At the DFT-LDA level, a (100)-oriented surface of tetragonal Au₂RhY [I4̄m2] (12.5 Å film) shows a density of states N(E) averaged over approximately E_F ± 0.2 eV of 0.438 states/eV per atom.
At the N12 level, a (101)-oriented surface of tetragonal Al₂Rh₃Fe [P4/mmm] (8.4 Å film) shows a density of states N(E) averaged over approximately E_F ± 0.2 eV of 0.648 states/eV per atom, a spin polarisation of the electronic states near the Fermi level of -52.27 % and a maximum local spin moment of 3.046 Bohr magnetons.
At the r²SCAN+SOC level, a (101̄0)-oriented surface of hexagonal GaNiZr [P6̄2m] (17.7 Å film) shows a density of states N(E) averaged over approximately E_F ± 0.2 eV of 0.520 states/eV per atom.
According to BEEF-vdW, tetragonal La₂NBi [P4/nmm] has a density of states N(E) averaged over approximately E_F ± 0.2 eV of 0.107 states/eV per atom.
At the HSE06 hybrid DFT level, a (100)-oriented surface of orthorhombic GaPd₂Y [Pnma] (3.6 Å film) (remark: doubtful) shows a density of states N(E) averaged over approximately E_F ± 0.2 eV of 0.381 states/eV per atom.
At the r²SCAN+D3(BJ) level, a sheet of NbMoS2Se2 [Cm] (1 layer) shows a density of states N(E) averaged over approximately E_F ± 0.2 eV of 0.497 states/eV per atom.
According to optB88-vdW, a (110)-oriented surface of orthorhombic Co₂IrW [Cmcm] (9.1 Å film) has a density of states N(E) averaged over approximately E_F ± 0.2 eV of 0.955 states/eV per atom, a spin polarisation of the electronic states near the Fermi level of -11.13 % and a maximum local spin moment of 1.026 Bohr magnetons.
According to HSE06 hybrid DFT, a (110)-oriented surface of tetragonal Rh₂FeHf₃ [P4/mmm] (8.8 Å film) (remark: doubtful) has a density of states N(E) averaged over approximately E_F ± 0.2 eV of 0.293 states/eV per atom and a maximum local spin moment of 2.351 Bohr magnetons.
According to EV93, the (100) surface of NbNi2Al5 [I4/mmm] (5.9 Å film) has a density of states N(E) averaged over approximately E_F ± 0.2 eV of 0.447 states/eV per atom.
According to r2SCAN meta-GGA, a (100)-oriented surface of orthorhombic CuPdMg₃ [Cmcm] (8.9 Å film) has a density of states N(E) averaged over approximately E_F ± 0.2 eV of 0.389 states/eV per atom.
At the DFT (PBEsol) level, a (100) film of Pd₂ThGe₂ (about 8 Å thick, with Ga for the outermost Ge) shows a density of states N(E) averaged over approximately E_F ± 0.2 eV of 0.584 states/eV per atom.
At the DFT-LDA level, a (001) film of VPd (about 12 Å thick, with Ag for the outermost Pd) (remark: doubtful) shows a density of states N(E) averaged over approximately E_F ± 0.2 eV of 1.206 states/eV per atom.
According to DFT (PBEsol), the (110) surface of MgScZr2 [P4mm] (11.1 Å film) has a density of states N(E) averaged over approximately E_F ± 0.2 eV of 1.510 states/eV per atom.
At the DFT (PBEsol) level, a (101̄1)-oriented surface of rhombohedral In₃Se₂ [R3̄m] (3.5 Å film) shows a density of states N(E) averaged over approximately E_F ± 0.2 eV of 0.479 states/eV per atom.
At the DFT-LDA level, a (110)-oriented surface of monoclinic Sn₄Zn₂Sr₃ [C2/m] (8.7 Å film) shows a density of states N(E) averaged over approximately E_F ± 0.2 eV of 0.478 states/eV per atom.
According to DFT (PBEsol), a (100)-oriented surface of tetragonal FeVTa₆ [I4/mmm] (8.9 Å film) has a density of states N(E) averaged over approximately E_F ± 0.2 eV of 1.089 states/eV per atom.
At the DFT (PBEsol) level, a (010)-oriented surface of monoclinic ReMn₃O₆ [P2₁/c] (5.2 Å film) (remark: not the ground state) shows a density of states N(E) averaged over approximately E_F ± 0.2 eV of 0.272 states/eV per atom and a spin polarisation of the electronic states near the Fermi level of 35.58 %.
At the DFT-LDA level, a (001)-oriented surface of tetragonal AlGaTi [I4₁/amd] (12.0 Å film) shows a density of states N(E) averaged over approximately E_F ± 0.2 eV of 0.471 states/eV per atom.
According to HSE06 hybrid DFT, a (010)-oriented surface of monoclinic W₂TaZrC₄ [P2₁/m] (6.2 Å film) has a density of states N(E) averaged over approximately E_F ± 0.2 eV of 0.223 states/eV per atom.
At the r²SCAN+SOC level, a (110)-oriented surface of cubic RhNb₃ [Fm3̄m] (6.8 Å film) shows a density of states N(E) averaged over approximately E_F ± 0.2 eV of 1.042 states/eV per atom.
According to OFR2, tetragonal Ti₂Zr₃Mg [P4/mmm] has a density of states N(E) averaged over approximately E_F ± 0.2 eV of 1.091 states/eV per atom.
According to HSE06 hybrid DFT, rhombohedral In₂Pd₄LaMg [R3̄m] has a density of states N(E) averaged over approximately E_F ± 0.2 eV of 0.369 states/eV per atom.
According to DFT (PBEsol), a (100)-oriented surface of tetragonal Pd₃Pt₄Ru [I4/mmm] (5.8 Å film) has a density of states N(E) averaged over approximately E_F ± 0.2 eV of 1.809 states/eV per atom.
At the HISS level, a (001)-oriented surface of cubic Zn₂Ti₃O [P4₁32] (6.7 Å film) shows a density of states N(E) averaged over approximately E_F ± 0.2 eV of 0.419 states/eV per atom.